Simulation summary

At the r²SCAN+rVV10 level, C10H10FeN4O10 [P-1] shows a nearest-neighbour O–H distance of 0.99 angstrom, a nearest-neighbour N–H distance of 1.03 angstrom, a nearest-neighbour C–H distance of 1.08 angstrom, a nearest-neighbour C–O distance of 1.22 angstrom, a nearest-neighbour C–N distance of 1.32 angstrom and a nearest-neighbour Fe–O distance of 2.09 angstrom. According to r²SCAN+U+rVV10, CuBr2·4H2O [P2_1/c] has a nearest-neighbour O–H distance of 0.98 angstrom, a nearest-neighbour Cu–O distance of 1.97 angstrom and a nearest-neighbour H–Br distance of 2.40 angstrom. According to DFT-r2SCAN, Ag1 Au2 Pt1 Sn6 [P2_1/c] has a nearest-neighbour Pt–Sn distance of 2.68 angstrom, a nearest-neighbour Au–Sn distance of 2.73 angstrom and a nearest-neighbour Ag–Sn distance of 2.82 angstrom. According to DFT-r2SCAN, Ge1 Nb4 Zn1 [P4/mcc] has a Ge–Ge nearest-neighbor distance of 2.60 angstrom, a Zn–Zn nearest-neighbor distance of 2.60 angstrom and a nearest-neighbour Nb–Zn distance of 2.69 angstrom. At the DFT-r2SCAN level, La3AuO6 [P2/m] shows a nearest-neighbour Au–O distance of 2.01 angstrom and a nearest-neighbour La–O distance of 2.33 angstrom. According to r²SCAN+rVV10, Ce1 Pu2 S6 Tl3 [C2/m] has a nearest-neighbour Pu–S distance of 2.80 angstrom, a nearest-neighbour Ce–S distance of 2.85 angstrom and a nearest-neighbour Tl–S distance of 3.21 angstrom. At the DFT-r2SCAN level, Ga1 Zn15 [P-6m2] shows a Zn–Zn nearest-neighbor distance of 2.59 angstrom and a nearest-neighbour Zn–Ga distance of 2.60 angstrom. According to DFT-r2SCAN, La1 O3 Pd1 Rb1 [C2/m] has a nearest-neighbour Pd–O distance of 2.01 angstrom, a nearest-neighbour La–O distance of 2.40 angstrom and a nearest-neighbour Rb–O distance of 2.82 angstrom. At the DFT-r2SCAN level, Ru5 Sc4 Zr1 [P4/mmm] shows a nearest-neighbour Sc–Ru distance of 2.75 angstrom and a nearest-neighbour Zr–Ru distance of 2.77 angstrom. According to DFT-r2SCAN, Ga2 In1 Sn1 [Cmcm] has a Ga–Ga nearest-neighbor distance of 2.66 angstrom, a nearest-neighbour Ga–Sn distance of 2.92 angstrom and a nearest-neighbour In–Ga distance of 3.10 angstrom. According to r²SCAN+rVV10, C4H5LiO2 [C2/c] has a nearest-neighbour H–C distance of 1.09 angstrom, a nearest-neighbour C–O distance of 1.26 angstrom and a nearest-neighbour Li–O distance of 1.91 angstrom. At the DFT-r2SCAN level, Al3 Ba2 Ga4 Mg1 [P-4m2] shows a nearest-neighbour Ga–Al distance of 2.65 angstrom, a nearest-neighbour Mg–Ga distance of 2.75 angstrom and a nearest-neighbour Ba–Al distance of 3.48 angstrom. At the DFT-r2SCAN level, O12 Sc6 Se1 [R-3] shows a nearest-neighbour Se–O distance of 1.81 angstrom and a nearest-neighbour Sc–O distance of 2.02 angstrom. At the r²SCAN+rVV10 level, CuSiF6·4H2O [P2_1/c] shows a nearest-neighbour H–O distance of 0.98 angstrom, a nearest-neighbour Si–F distance of 1.67 angstrom, a nearest-neighbour H–F distance of 1.69 angstrom and a nearest-neighbour Cu–O distance of 1.95 angstrom. At the DFT-r2SCAN level, Au1 Ga4 Ir3 Y2 [P-4m2] shows a nearest-neighbour Ir–Ga distance of 2.45 angstrom, a nearest-neighbour Au–Ga distance of 2.53 angstrom and a nearest-neighbour Y–Ir distance of 3.10 angstrom. According to DFT-r2SCAN, Cs2Li2PuO4 [C2/m] has a nearest-neighbour Li–O distance of 1.99 angstrom, a nearest-neighbour Pu–O distance of 2.21 angstrom and a nearest-neighbour Cs–O distance of 3.07 angstrom.